Computed values

Calculations on PdNi<sub>5</sub>GeSi<sub>5</sub> (Pmm2) with WC yield a mean density of states in a window of roughly ±0.4 eV centred on E<sub>F</sub> of 0.285 states/eV per atom.
Calculations on Na (C2/m) with DFT-PBEsol (remark: doubtful) yield a mean NN distance of 3.703 angstrom, a c lattice constant of 9.341 angstrom and a minimum pair distance r<sub>min</sub> around Na sites of 3.702 angstrom.
With PBE+D3(BJ), we obtain for Sn2S3Se (Pm) a min. Se–1NN distance of 2.690 angstrom and a longest Se–X distance (X = first-shell neighbor) of 2.693 angstrom.
With DFT-PBEsol, we obtain for AgAlZr<sub>2</sub>O<sub>6</sub> (P4/mmm) (remark: doubtful: it includes the strain energy of another functional's geometry) a heat of formation of -2.16 eV/atom.
Calculations on CaZnO<sub>2</sub> (I4<sub>1</sub>/amd) with MACE-MPA-0 (machine-learned potential) (remark: without LO-TO splitting) yield a highest optical phonon frequency at Γ of 470 1/cm.
With PET-MAD-S 1.6 (machine-learned potential), we obtain for Sn<sub>7</sub>Si (P-43m) a shear modulus (VRH average) of 20.10 GPa, an aggregate Young's modulus Y (VRH) of 52.08 GPa, a single-crystal elastic constant C11 of 60.42 GPa, a single-crystal elastic constant C12 of 33.37 GPa, a single-crystal elastic constant C44 of 26.22 GPa and a Hill-averaged Poisson ratio of 0.295.
Calculations on Li<sub>4</sub>Br<sub>3</sub>Cl (Pm-3m) (+3.38% shear strain between [001] and [110]) with HSE06@PBE yield a calculated smallest direct gap of 6.213 eV.
With DFT-r2SCAN, we obtain for Sr2ZrSnO6 (P4/mbm) a heat of formation of -3.08 eV/atom.
Calculations on SmNiFeGa<sub>2</sub> (I-4m2) with MACE-MPA-0 (machine-learned potential) (remark: not the ground state) yield a shear modulus (VRH average) of 23.75 GPa, an aggregate Young's modulus Y (VRH) of 64.33 GPa, a single-crystal elastic constant C11 of 110.5 GPa, a single-crystal elastic constant C12 of 42.02 GPa, a single-crystal elastic constant C13 of 65.88 GPa and a single-crystal elastic constant C33 of 94.55 GPa.
With HSE06@PBE, we obtain for Mg<sub>2</sub>Zn<sub>2</sub>STe<sub>3</sub> (Pm) (-0.8% biaxial strain in the (001) plane) a calculated smallest direct gap of 1.361 eV.
Calculations on In<sub>3</sub>Ga<sub>2</sub>Sb<sub>5</sub> (Cm) (+1.2% uniaxial strain along [100]) with DFT-PBEsol yield an average volume per atom of 32.3 Å³/atom.
Calculations on ZrSnSe<sub>4</sub> (P-4m2) with DFT-PBEsol yield a mean density of states in a window of roughly ±0.2 eV centred on E<sub>F</sub> of 0.208 states/eV per atom.